DFT results

| Crystal | Case | Theory | Remark | Result |
|---|---|---|---|---|
| aqueous-phase Si–N bond scission by F⁻/NH$_4$⁺ in the SiN_x model cluster SiF$_3$-N(SiH$_3$)$_2$ | reactants plus 3 explicit H2O, preformed etchant complex conc. 1 M, associative mechanism | LC-ωPBE-D3(BJ)/SMD//B3LYP-D4 | this method missed its lab check | ΔG$_{TS4}$ relative to the sum of the isolated reactants (transfer of 2 H, T = 25 °C) -5.3 kJ mol⁻¹; ΔG(separated reactants → adduct Int4) at 25 °C -32.8 kJ mol⁻¹; relative Gibbs energy of transition state 5 (Si–N scission, 25 °C, separated reactants = 0) -24.9 kJ mol⁻¹; G(product complex) − G(separated reactants) at 25 °C -45.7 kJ mol⁻¹ |
| F⁻-induced Si–O bond scission in the SiO$_2$ model cluster SiF$_3$-OSi(OH)$_3$ in water | 3 additional explicit H₂O, etchant at 1 mol L⁻¹, associative reaction path | PBE0-D3(BJ)/SMD//B3LYP-D4 | this method missed its lab check | Gibbs free energy of the fourth transition state (Si-O bond cleavage) relative to the separated reactants at 25 °C -2.5 kJ mol⁻¹; G(product complex) − G(separated reactants) at 25 °C -25.1 kJ mol⁻¹ |
| the aqueous oxidation of the Ge-S bond of GeH2(OH)-SGeH3 (a cluster model of GeS2) by H2O2 | 3 further explicit waters, etchant at 1 mol/L, multistep oxidation | LC-ωPBE-D3(BJ)/SMD//B3LYP-D4 | this method missed its lab check | Gibbs energy ΔG of the fourth TS (germanium–sulfur bond cleavage and hydrogen transfer) relative to the separate reactants at 25 °C -88.9 kJ mol⁻¹; G(product complex) − G(separated reactants) at 25 °C -156.2 kJ mol⁻¹ |
| Si–O bond cleavage in SiF$_3$-OSiH$_3$ (a cluster model of SiO$_2$) by H$_2$PO$_4$⁻ in aqueous solution | 3 additional explicit H₂O, etchant at 1 mol L⁻¹, associative reaction path | LC-ωPBE-D3(BJ)/SMD//B3LYP-D4 | this method missed its lab check; in ωB97M-V/SMD it lies below a neighboring minimum, so is no barrier from that side | free energy of the H-transfer transition state TS4 relative to the isolated reactants at 25 °C -5.9 kJ mol⁻¹ |
| H$_3$O⁺-promoted hydrolysis of the Si–N bond of the Si3N4 model cluster Si(NH$_2$)(OH)$_2$-N(SiH$_3$)$_2$ in water | 3 additional explicit H₂O, etchant at 1 mol L⁻¹, associative reaction path | LC-ωPBE-D3(BJ)/SMD//B3LYP-D4 | this method missed its lab check | Gibbs free energy of the fourth transition state (Si-N bond cleavage) relative to the separated reactants at 25 °C 0.6 kJ mol⁻¹; G(product complex) − G(separated reactants) at 25 °C -22.4 kJ mol⁻¹ |
| aqueous cleavage of the Si-N bond of Si(OH)3-NHSiH3 (a cluster model of silicon nitride) by HO2⁻ (keeping its O-O bond) | 3 additional explicit H₂O, etchant at 1 mol L⁻¹, associative reaction path | ωB97M-V/SMD//B3LYP-D4 | this method missed its lab check; in ωB97M-V/SMD it lies below a neighboring minimum, so is no barrier from that side | Gibbs free energy of the fourth transition state (Si-N bond cleavage) relative to the separated reactants at 25 °C 14.9 kJ mol⁻¹ |
| aqueous Si-N bond scission in Si(NHSiH$_3$)$_2$F-NHSiH$_3$ (a cluster representing silicon nitride) by HF in the presence of H$_3$O⁺ | reactants plus 3 explicit H2O, preformed etchant complex conc. 1 M, associative mechanism | PBE0-D3(BJ)/SMD//B3LYP-D4 | this method missed its lab check; in ωB97M-V/SMD it lies below a neighboring minimum, so is no barrier from that side | free energy of the H-transfer transition state TS4 relative to the isolated reactants at 25 °C -32.7 kJ mol⁻¹ |
| aqueous cleavage of the Si-N bond of Si(NH2)3-NHSiH3 (a cluster model of silicon nitride) by water (helped by NH4⁺) | 3 additional explicit H₂O, etchant at 1 mol L⁻¹, associative reaction path | ωB97M-V/SMD//B3LYP-D4 | this method missed its lab check | free energy of the H-transfer transition state TS4 relative to the isolated reactants at 25 °C 22.6 kJ mol⁻¹; ΔG(separated reactants → adduct Int4) at 25 °C 14.3 kJ mol⁻¹; Gibbs energy change from the isolated reactants to the fifth transition state (H transfer) at 25 °C 25.7 kJ mol⁻¹; Gibbs free energy of the fifth intermediate (adduct) relative to the separated reactants at 25 °C 11.6 kJ mol⁻¹; ΔG(TS6, Si–N cleavage) vs. separated reactants at 25 °C 14.6 kJ mol⁻¹; G(product complex) − G(separated reactants) at 25 °C -68.4 kJ mol⁻¹ |
| the aqueous cleavage of the Ge-Sn bond of GeF3-SnH3 (a cluster model of GeSn) by F⁻ | 3 further explicit waters, etchant at 1 mol/L, associative path | PBE0-D3(BJ)/SMD//B3LYP-D4 | this method missed its lab check | Gibbs free energy of TS4 (Ge–O bond formation) relative to the separated reactants at 25 °C 115.7 kJ mol⁻¹; Gibbs energy of the fourth intermediate relative to the separated reactants (with the bond broken and a new group on the center, 25 °C) 80.3 kJ/mol; free energy at 25 °C of the 5th transition state, with 2 H transfers, taking the separated reactants as zero 102.0 kJ mol⁻¹; G(product complex) − G(separated reactants) at 25 °C 16.0 kJ mol⁻¹ |
| aqueous reaction of water with the GeO$_2$ model cluster Ge(OH)$_2$F-OGe(OH)$_3$ that breaks the Ge–O bond | in neat water with 3 additional explicit waters, associative route | ωB97M-V/SMD//B3LYP-D4 | this method missed its lab check | Gibbs free energy of the fourth transition state (Ge-O bond cleavage) relative to the separated reactants at 25 °C 19.4 kJ mol⁻¹; G(product complex) − G(separated reactants) at 25 °C 10.2 kJ mol⁻¹ |
| breaking of the silicon-silicon bond in SiH$_2$(SiH$_3$)-SiH$_3$ (a molecular model of silicon) by the F⁻ ion in water | 1 further explicit water, etchant at 1 mol/L, associative path | ωB97M-V/C-PCM//B3LYP-D4 | this method missed its lab check; with so few waters the separated reactants lie too high, so the etchant seems too reactive | free energy of the H-transfer transition state TS4 relative to the isolated reactants at 25 °C 45.9 kJ mol⁻¹; G(product complex) − G(separated reactants) at 25 °C -63.3 kJ mol⁻¹ |
| reaction of H$_2$O$_2$ with VO(OH)$_2$–OVO(OH)$_2$ (model compound for V$_2$O$_5$) in water that cleaves the V–O linkage but not the reagent's O–O bond | with 3 extra explicit water molecules and 1 M etchant, route where the new group first attaches to the metal | ωB97M-V/SMD//B3LYP-D4 | this method missed its lab check; includes the metal's uptake of water; the metal may hold too few waters; forms with a further bridge, which can be much lower, were left out | free energy of the H-transfer transition state TS4 relative to the isolated reactants at 25 °C 27.6 kJ mol⁻¹; Gibbs energy of the fourth intermediate relative to the separated reactants (with the bond whole and a new group other than water on the metal, 25 °C) 20.8 kJ/mol; relative Gibbs energy of transition state 5 (V–O scission, 25 °C, separated reactants = 0) 43.7 kJ mol⁻¹; G(product complex) − G(separated reactants) at 25 °C 21.2 kJ mol⁻¹ |
| aqueous cleavage of the Sb-O bond of Sb(OH)2-OSb(OH)2 (a cluster model of the native oxide of a III-V compound of Sb) by F⁻ | 3 additional explicit H₂O, etchant at 1 mol L⁻¹, associative reaction path | ωB97M-V/SMD//B3LYP-D4 | this method missed its lab check; no saddle was found, so a constrained structure stands in for it; in ωB97M-V/SMD it lies below a neighboring minimum, so is no barrier from that side | Gibbs free energy of the fourth transition state (Sb-O bond cleavage) relative to the separated reactants at 25 °C 53.7 kJ mol⁻¹ |
| aqueous acid attack by H$_3$O⁺ on cluster-modeled SiO$_2$ (Si(OH)F$_2$-OSiH$_3$) with hydrolytic Si-O bond rupture | 3 additional explicit H₂O, etchant at 1 mol L⁻¹, associative reaction path | ωB97M-V/SMD//B3LYP-D4 | this method missed its lab check; probably too high, as the hydronium must stay beside the bond | Gibbs energy ΔG of the fourth TS (silicon–oxygen bond cleavage and hydrogen transfer) relative to the separate reactants at 25 °C 70.6 kJ mol⁻¹; G(product complex) − G(separated reactants) at 25 °C 52.9 kJ mol⁻¹ |
| the aqueous cleavage of the Si-F bond of SiF3-F by HO2⁻ (keeping its O-O bond) | 3 further explicit waters, etchant at 1 mol/L, associative path | ωB97M-V/SMD//B3LYP-D4 | this method missed its lab check | Gibbs energy of the fourth transition state relative to the separated reactants (Si-F breaks and 3 H transfers, 25 °C) -34.2 kJ/mol; G(product complex) − G(separated reactants) at 25 °C -60.4 kJ mol⁻¹ |
| combined attack by HF(aq) and H$_3$O⁺(aq) on the SiON model cluster SiF$_3$-OSi(NH$_2$)$_3$ with rupture of the Si–O bond | reactants plus 3 explicit H2O, preformed etchant complex conc. 1 M, associative mechanism | LC-ωPBE-D3(BJ)/SMD//B3LYP-D4 | this method missed its lab check | Gibbs energy ΔG of the fourth TS (silicon–oxygen bond cleavage and hydrogen transfer) relative to the separate reactants at 25 °C -33.8 kJ mol⁻¹; G(product complex) − G(separated reactants) at 25 °C -58.6 kJ mol⁻¹ |
| scission of the Si-N bond of Si(NH$_2$)(OH)$_2$-NHSiH$_3$ (a Si3N4 model cluster) by OH⁻ in aqueous solution | 3 additional explicit H₂O, etchant at 1 mol L⁻¹, associative reaction path | LC-ωPBE-D3(BJ)/SMD//B3LYP-D4 | this method missed its lab check; in ωB97M-V/SMD it lies below a neighboring minimum, so is no barrier from that side | free energy of the H-transfer transition state TS4 relative to the isolated reactants at 25 °C 40.8 kJ mol⁻¹; Gibbs energy of the fifth transition state relative to the separated reactants (Si-N breaks and H transfer, 25 °C) 43.9 kJ/mol |
| aqueous cleavage of the Si-O bond of Si(OH)3-OAs(OH)2 (a cluster model of arsenic-doped oxide) by HF with H3O⁺ | reactants plus 3 explicit H2O, preformed etchant complex conc. 1 M, associative mechanism | LC-ωPBE-D3(BJ)/SMD//B3LYP-D4 | this method missed its lab check | Gibbs free energy of the fourth transition state (Si-O bond cleavage) relative to the separated reactants at 25 °C 26.8 kJ mol⁻¹; G(product complex) − G(separated reactants) at 25 °C -2.1 kJ mol⁻¹ |
| aqueous reaction of water with the GeO$_2$ model cluster GeCl$_2$(OH)-OGeH$_3$ that breaks the Ge–O bond | in neat water with 3 additional explicit waters, associative route | PBE0-D3(BJ)/SMD//B3LYP-D4 | this method missed its lab check | Gibbs free energy of the fourth transition state (Ge-O bond cleavage) relative to the separated reactants at 25 °C 31.3 kJ mol⁻¹; G(product complex) − G(separated reactants) at 25 °C 12.5 kJ mol⁻¹ |
| the aqueous cleavage of the Si-N bond of Si(OH)2F-NHSiH3 (a cluster model of silicon nitride) by water | 3 further explicit waters, in pure water, associative path | PBE0-D3(BJ)/SMD//B3LYP-D4 | this method missed its lab check | Gibbs free energy of the fourth transition state (Si-N bond cleavage) relative to the separated reactants at 25 °C 14.6 kJ mol⁻¹; G(product complex) − G(separated reactants) at 25 °C -24.6 kJ mol⁻¹ |
| reaction Si(OH)$_3$-OAl(OH)$_2$(H$_2$O) + HF (aqueous Si–O cleavage, Al silicate cluster model) | 3 additional explicit H₂O, etchant at 1 mol L⁻¹, associative reaction path | PBE0-D3(BJ)/SMD//B3LYP-D4 | this method missed its lab check; includes the metal's uptake of water; the metal may hold too few waters; forms with a further bridge, which can be much lower, were left out | ΔG$_{TS4}$ relative to the sum of the isolated reactants (transfer of 2 H, T = 25 °C) 20.6 kJ mol⁻¹; ΔG(separated reactants → adduct Int4) at 25 °C 8.4 kJ mol⁻¹; relative Gibbs energy of transition state 5 (Si–O scission, 25 °C, separated reactants = 0) 11.4 kJ mol⁻¹; G(product complex) − G(separated reactants) at 25 °C -15.7 kJ mol⁻¹ |
| aqueous cleavage of the Si-O bond of SiF3-OPO(OH)2 (a cluster model of phosphosilicate glass) by F⁻ | 3 additional explicit H₂O, etchant at 1 mol L⁻¹, associative reaction path | LC-ωPBE-D3(BJ)/SMD//B3LYP-D4 | this method missed its lab check | Gibbs energy of the fourth transition state relative to the separated reactants (Si-O breaks and 2 H transfers, 25 °C) -52.0 kJ/mol; G(product complex) − G(separated reactants) at 25 °C -79.5 kJ mol⁻¹ |
| aqueous-phase scission of the germanium–tin bond in GeF$_3$-SnH$_3$ (a molecular model for GeSn) by HF | 3 additional explicit H₂O, etchant at 1 mol L⁻¹, associative reaction path | ωB97M-V/SMD//B3LYP-D4 | this method missed its lab check; in ωB97M-V/SMD it lies below a neighboring minimum, so is no barrier from that side | free energy of the H-transfer transition state TS4 relative to the isolated reactants at 25 °C 173.6 kJ mol⁻¹; Gibbs energy change from the isolated reactants to the fifth transition state (H transfer) at 25 °C 167.7 kJ mol⁻¹ |
| H$_3$PO$_4$-assisted hydrolysis of the Si–N bond in the silicon nitride cluster model Si(NH$_2$)$_3$-N(SiH$_3$)$_2$ in aqueous solution | 3 additional explicit H₂O, etchant at 1 mol L⁻¹, associative reaction path | ωB97M-V/SMD//B3LYP-D4 | this method missed its lab check | Gibbs energy of the fourth transition state relative to the separated reactants (Si-O forms and H transfer, 25 °C) -6.8 kJ/mol; ΔG(separated reactants → adduct Int4) at 25 °C -81.8 kJ mol⁻¹; Gibbs energy change from the isolated reactants to the fifth transition state (H transfer) at 25 °C -42.0 kJ mol⁻¹; Gibbs free energy of the fifth intermediate (adduct) relative to the separated reactants at 25 °C -48.3 kJ mol⁻¹; ΔG(TS6, Si–N cleavage) vs. separated reactants at 25 °C -19.4 kJ mol⁻¹; G(product complex) − G(separated reactants) at 25 °C -88.2 kJ mol⁻¹ |
| H$_3$O⁺-promoted hydrolysis of the Si–N bond of the Si3N4 model cluster Si(NH$_2$)$_2$F-NHSiH$_3$ in water | 6 additional explicit H₂O, etchant at 1 mol L⁻¹, associative reaction path | LC-ωPBE-D3(BJ)/SMD//B3LYP-D4 | this method missed its lab check | Gibbs free energy of TS4 (Si–O bond formation) relative to the separated reactants at 25 °C -42.1 kJ mol⁻¹; ΔG(separated reactants → adduct Int4) at 25 °C -67.7 kJ mol⁻¹; Gibbs free energy of the fifth intermediate (adduct) relative to the separated reactants at 25 °C -45.7 kJ mol⁻¹; Gibbs energy of the sixth transition state relative to the separated reactants (2 H transfers, 25 °C) -41.4 kJ/mol; INT6 adduct free energy at 25 °C referenced to infinitely separated reactants -98.1 kJ mol⁻¹; Gibbs energy of the seventh transition state relative to the separated reactants (Si-N breaks, 25 °C) -72.7 kJ/mol |
| the aqueous cleavage of the Sb-O bond of Sb(OH)2-OSb(OH)2 (a cluster model of the native oxide of a III-V compound of Sb) by acid hydrolysis with H3O⁺ | 3 further explicit waters, etchant at 1 mol/L, associative path | LC-ωPBE-D3(BJ)/SMD//B3LYP-D4 | this method missed its lab check; no saddle was found, so a constrained structure stands in for it; in ωB97M-V/SMD it lies below a neighboring minimum, so is no barrier from that side; probably too high, as the hydronium must stay beside the bond | Gibbs free energy of the fourth transition state (Sb-O bond cleavage) relative to the separated reactants at 25 °C 23.4 kJ mol⁻¹ |
| the aqueous cleavage of the Si-N bond of Si(NH2)3-NHSi(OH)3 (a cluster model of silicon nitride) by H3PO4 | 3 further explicit waters, etchant at 1 mol/L, associative path | r2SCAN-D4/SMD//B3LYP-D4 | this method missed its lab check | Gibbs free energy of the fourth transition state (Si-N bond cleavage) relative to the separated reactants at 25 °C -42.8 kJ mol⁻¹; G(product complex) − G(separated reactants) at 25 °C -63.6 kJ mol⁻¹ |
| the aqueous cleavage of the Si-O bond of SiF3-OSi(OH)2F (a cluster model of SiO2) by HF | 3 further explicit waters, etchant at 1 mol/L, associative path | r2SCAN-D4/SMD//B3LYP-D4 | this method missed its lab check | Gibbs free energy of the fourth transition state (Si-O bond cleavage) relative to the separated reactants at 25 °C 10.3 kJ mol⁻¹; G(product complex) − G(separated reactants) at 25 °C -0.9 kJ mol⁻¹ |
| the aqueous cleavage of the Mo-O bond of MoO2(OH)-OMoO2OH (a cluster model of MoO3) by two HF | 3 further explicit waters, etchant at 1 mol/L, its parts already together, a path on which the metal first binds the new group | ωB97M-V/SMD//B3LYP-D4 | this method missed its lab check; in ωB97M-V/SMD it lies below a neighboring minimum, so is no barrier from that side; includes the metal's uptake of water; the metal may hold too few waters; forms with a further bridge, which can be much lower, were left out | Gibbs free energy of the fourth transition state (Mo-O bond cleavage) relative to the separated reactants at 25 °C 1.3 kJ mol⁻¹ |
| aqueous cleavage of the Sn-O bond of Sn(OH)3-OGa(OH)2(H2O) (a cluster model of an oxide of In, Ga, Zn or Sn, such as IGZO or ITO) by H3PO4 | with 3 extra explicit water molecules and 1 M etchant, route where the new group first attaches to the metal | ωB97M-V/SMD//B3LYP-D4 | this method missed its lab check; in ωB97M-V/SMD it lies below a neighboring minimum, so is no barrier from that side; includes the metal's uptake of water; the metal may hold too few waters; forms with a further bridge, which can be much lower, were left out | Gibbs free energy of the fourth transition state (Sn-O bond cleavage) relative to the separated reactants at 25 °C -37.2 kJ mol⁻¹ |
| the aqueous cleavage of the Si-N bond of Si(NH2)2F-N(SiH3)2 (a cluster model of silicon nitride) by water (helped by H3PO4) | 3 further explicit waters, etchant at 1 mol/L, associative path | ωB97M-V/SMD//B3LYP-D4 | this method missed its lab check | Gibbs free energy of TS4 (Si–O bond formation) relative to the separated reactants at 25 °C -28.8 kJ mol⁻¹; ΔG(separated reactants → adduct Int4) at 25 °C -46.4 kJ mol⁻¹; Gibbs free energy of the fifth intermediate (adduct) relative to the separated reactants at 25 °C -51.0 kJ mol⁻¹; Gibbs energy of the sixth transition state relative to the separated reactants (H transfer, 25 °C) -25.9 kJ/mol; INT6 adduct free energy at 25 °C referenced to infinitely separated reactants -48.4 kJ mol⁻¹; Gibbs energy of the seventh transition state relative to the separated reactants (Si-N breaks, 25 °C) -31.2 kJ/mol |
| the aqueous cleavage of the Si-Ge bond of Si(GeH3)F2-GeH3 (a cluster model of SiGe) by HF2⁻ | 3 further explicit waters, etchant at 1 mol/L, associative path | ωB97M-V/SMD//B3LYP-D4 | this method missed its lab check | free energy of the H-transfer transition state TS4 relative to the isolated reactants at 25 °C 2.6 kJ mol⁻¹; G(product complex) − G(separated reactants) at 25 °C -125.8 kJ mol⁻¹ |